Calculated properties

formula & space group & case & method & remark & result \\
\hline
BaSrRu2O6 & P4/mmm, #123 & 3 GPa & PET-OMat-S (machine-learned potential) & - & average volume per atom 12.7 Å³/atom \\
GeSc2Te4 & Cccm, #66 & - & PBE & doubtful: it includes the strain energy of another functional's geometry & relative energy E_rel (reference: I-4m2 ordering) 11.56 meV atom⁻¹ \\